Computed values

[r2SCAN meta-GGA] Cu2MgSiO4 [C2/m]: ε_s = 9
[HSEsol] CdPbS2 [P4/mmm, tetragonal]: density of states N(E) averaged over approximately E_F ± 0.2 eV = 0.083 states/eV per atom
[RPA@r2SCAN] VMnIn [I4mm]: formation energy per atom = 0.0 eV atom⁻¹
[r2SCAN meta-GGA] Ti2CoAl3 [R-3m, rhombohedral]: a = 5.067 Å, c = 11.81 Å, crystal density = 4.468 g cm⁻³, average nearest-neighbor distance ⟨d_NN⟩ = 2.583 Å, shortest Co nearest-neighbour distance = 2.453 Å, longest Co–neighbour distance in the first coordination sphere = 2.453 Å
[GGA-PBEsol] PtNi5 [P-6m2, hexagonal], under biaxial strain of -1.5% in the (0001) plane: volume = 11 Å^3/atom
[PBEsol+DMFT] Ti4TaCo5 [P4/mmm]: largest local d moment surviving at long times in the paramagnet = 0.431 Bohr magnetons, maximum equal-time d-shell moment = 1.626 Bohr magnetons, mass enhancement m*/m = 1.498
[GGA-PBEsol] MnCr2Se4 [P-1], -3% biaxial strain in the (001) plane, other dimensions held: Γ-point frequency of the computational cell's topmost phonon branch = 294.9 cm^-1, maximum spin magnetic moment on a single atom = 3.690 Bohr magnetons, strain energy per atom = 14.99 meV per atom, mean in-plane stress (negative in compression) = -4.420 GPa
[HSEsol] Fr2AsOCl4F [I4mm]: computed direct band gap = 3.448 eV
[r2SCAN meta-GGA] Hf2VRh9 [P-3m1, trigonal]: density of states N(E) averaged over approximately E_F ± 0.4 eV = 0.760 states/eV per atom, Γ-point frequency of the computational cell's topmost phonon branch = 251.6 cm^-1, ΔH_mix relative to VRh3 (Pm-3m) and HfRh3 (Pm-3m) = 9.130 meV per atom
[GGA-PBEsol] cubic Hf3N4: lowest optical phonon frequency at Γ (imaginary shown as negative) = 102.7 cm^-1, lattice thermal conductivity at 300 K, averaged over x, y and z = 10.76 W/(m K), average lattice thermal conductivity of the isotopically pure crystal at 300 K = 10.85 W/(m K)
[GGA-PBEsol] HfSi3CGe3 [R3m, rhombohedral]: second-order elastic constant C33 = 159.7 GPa, second-order elastic constant C44 = 27.73 GPa, VRH Poisson's ratio = 0.320, longitudinal acoustic velocity (polycrystalline average) = 5.348 km s⁻¹, transverse sound velocity v_t of the polycrystalline aggregate = 2.749 km s⁻¹, Debye temperature from elastic constants = 340.6 K
[HSE06 hybrid DFT] Cd6TeSe5 [Cm, monoclinic]: volume = 30 Å^3/atom
[rVV10] Ag2HgGeS3Te [Cm, monoclinic] (remark: doubtful: it includes the strain energy of another functional's geometry): formation energy per atom = -0.2 eV atom⁻¹
[r2SCAN+rVV10] Zr2Si3C5 [I-4m2, tetragonal]: density of states N(E) averaged over approximately E_F ± 0.2 eV = 0.083 states/eV per atom
[WC] D022-Mn3Ga, +2% strain along [001], no Poisson relaxation: magnetization M = 0.5 μB per atom; vs measured: unstrained Mn3Ga (tetragonal D0_22, I4/mmm): saturation moment per atom = 0.25 μB (approximate value)
[r2SCAN meta-GGA] InGa3P3Sb [R3m, rhombohedral] (remark: doubtful: the gap is so narrow that the bands may be crossed or inverted): computed direct band gap = 0.020 eV